Simulation summary

Task: estimate the r²SCAN+rVV10 result for the (110) face of Pb2WO5 (C2/m).
Answer: specific surface energy 0.44 J m-2

Q: What does r²SCAN give for the (20-1) face of Sr3MgAu3 (C2/m)?
A: The non-dissociative CH4 adsorption energy with the r2SCAN functional is -0.13 eV.

Q: What does r²SCAN give for the (001) face of SrPd2Al5 (Immm)?
A: The work function Φ is 3.23 eV.

Task: estimate the r²SCAN result for Ag11ZnV12F72 (C2/m).
Answer: atomic volume 14.9 A^3/atom

Task: estimate the HSE06, as a correction to r²SCAN+rVV10 result for the (010) face of KNdCdTe3 (Cmcm) (remark: 4f levels left out).
Answer: ionization potential from the HSE06 hybrid functional 3.95 eV and electron affinity (EA) from the HSE06 hybrid functional 2.06 eV

Q: What does r²SCAN give for LaSnO (P4/nmm)?
A: The density ρ is 6.20 g/cm3, the ΔE vs. competing phases is 43 meV atom⁻¹, the atomisation energy per atom is 5.65 eV/atom and the total DOS at the Fermi energy is 0.24 per eV per atom.

Q: What does HSE give for MnAs2O6 (P-31m)?
A: The formation energy is -1.47 eV/atom.

Task: estimate the r²SCAN result for the (211) face of Ti3Zn2N (P4132).
Answer: specific surface energy 2.11 J m-2

Q: What does r²SCAN+rVV10 give for β-Sn (I41/amd) (no spin)?
A: The density ρ is 7.27 g/cm3, the atomisation energy per atom is 3.39 eV/atom and the total DOS at the Fermi energy is 0.429 per eV per atom.
Measurements on Sn (I41/amd) find a density of 7304 kg/m³ (293 K) and a cohesive energy of 300.7 kJ/mol (formation enthalpy of monatomic gas).

Task: estimate the the study of a defect in DD-RSH-CAM (with r²SCAN's lattice and size correction) result for the P_i defect in dimagnesium carbide (Fm-3m).
Answer: DD-RSH-CAM donor transition level below the conduction band minimum 0.37 eV and distance of the deepest charge transition level from the closer band edge, calculated with DD-RSH-CAM 0.37 eV

Task: estimate the r²SCAN result for U2Co3Al9 (Cmcm).
Answer: atomic volume 15.6 A^3/atom

Task: estimate the r²SCAN result for ScCoGa5 (P4/mmm).
Answer: density ρ 6.81 g/cm3, ΔE vs. competing phases -22 meV atom⁻¹, atomisation energy per atom 3.71 eV/atom and total DOS at the Fermi energy 0.29 per eV per atom

Q: What does r²SCAN+rVV10 give for the (101) face of BaLaZnTe3 (Pnma)?
A: The work function Φ is 3.72 eV.

Q: What does a hydrogen-like model (on r²SCAN+rVV10's band mass) give for the Al_i defect in Bi3SbTe6 (P21/m) (remark: a hydrogen-like estimate)?
A: The depth of the donor charge transition level from the CBM is 0.00 eV.

Q: What does r²SCAN give for the (101) face of Ga24SnSi5O48 (P2/m)?
A: The specific surface energy is 0.92 J m-2.

Q: What does r²SCAN give for Cu2GeTeS2 (Imm2)?
A: The shear elastic modulus is 33 GPa and the elastic modulus (E) is 86 GPa.

Task: estimate the HSE result for Mg8Sn8Sb15As (C2).
Answer: formation energy -0.22 eV/atom

Task: estimate the r²SCAN result for NbZn5 (P4/mmm).
Answer: atomic volume 14.6 A^3/atom

Task: estimate the the study of a defect (r²SCAN+rVV10, against HSE06's band edges, with one trapped carrier's self-interaction removed) result for interstitial Na in BaSn2S3 (P21/m).
Answer: defect formation energy E_f (EF at midgap, most favorable chemical potentials) 1.14 eV and ΔEf of the interstitial (EF at mid-gap, μ of the pure element) -0.37 eV

Q: What does r²SCAN give for Tb3OsSi3 (C2/m) (remark: 4f moments left out; the magnetic order is undecided)?
A: The magnetic moment is 0.07 μB per atom.

Task: estimate the HSE result for Ba2Ti3O8 (C2/m).
Answer: calculated electronic band gap 4.33 eV

Q: What does HSE06, as a correction to r²SCAN+rVV10 give for the (100) surface of ScV3O9 (C2/c)?
A: The ionization potential from the HSE06 hybrid functional is 9.08 eV and the electron affinity (EA) from the HSE06 hybrid functional is 4.97 eV.

Task: estimate the HSE06, as a correction to r²SCAN result for the (10-10) face of 2H delafossite YCuO2.
Answer: electron affinity (EA) from the HSE06 hybrid functional 1.81 eV and HSE06 ionization potential of the most stable surface 5.76 eV

Task: estimate the r²SCAN+rVV10 result for the (010) surface of Ag2HgSiTeSe3 (Cm) (remark: on (010), S next to Ag, H to Se).
Answer: dissociation barrier of adsorbed H2S with the functional used in this calculation 0.52 eV and energy of the H2S splitting transition state in the functional used for this attempt -0.22 eV

Task: estimate the r²SCAN+rVV10 result for Bi2GaSe4 (R-3m).
Answer: B0 35 GPa

Q: What does the study of doping limits (r²SCAN, against HSE06's band edges) give for magnesium heptaboride (Imma)?
A: The EF − EV at the p-type doping limit is -0.03 eV and the EC − EF at the n-type doping limit is 0.26 eV.

Task: estimate the r²SCAN result for the (105) surface of Fe4Ni3 (I4/mmm).
Answer: specific surface energy 2.47 J m-2

Task: estimate the r²SCAN result for the (112) surface of LaAg2Al2 (P4/nmm).
Answer: specific surface energy 1.07 J m-2

Q: What does r²SCAN+rVV10 give for the (001) face of MgSbF5 (P21/c)?
A: The specific surface energy is 0.57 J m-2.

Q: What does r²SCAN give for the (100) surface of BaTa2O6 (Pmma)?
A: The specific surface energy is 0.94 J m-2.

Task: estimate the RPBE result for the (10-11) face of Th2Zn17-type Y2Co17.
Answer: DFT-RPBE adsorption energy E_ads of H -0.54 eV, DFT-RPBE adsorption energy E_ads of S -2.364 eV and hydrogen adsorption energy minus sulfur adsorption energy calculated with the RPBE functional 1.82 eV

Task: estimate the r²SCAN result for the (011) face of CaLaCu4 (Imm2) (slab: large).
Answer: r2SCAN-calculated adsorption energy E_ads for H2O -0.80 eV, r2SCAN-calculated adsorption energy E_ads for NH3 -0.78 eV and ΔEad(H2O) − ΔEad(NH3) from DFT with r²SCAN -0.018 eV